Simulation summary

formula, symmetry, system, functional, remark, result
hexagonal La2O3, P-3m1, "F on O's site next to Hf on La's site, in its lowest form at each charge", HSE06, "the supercell may bias an open shell's anisotropy; unreliable, as a carrier is only weakly bound; it may have changed its form; not checked against measurements", (+1/-1) charge transition level above the VBM at -2% biaxial strain in the (001) plane 4.827 eV
HfSiO4, I41/amd, "Si on Hf's site next to Si on Hf's site, in its lowest form at each charge", HSE06, it may have changed its form; not checked against measurements, (0/-2) charge transition level above the VBM at -2% biaxial strain in the (001) plane 4.401 eV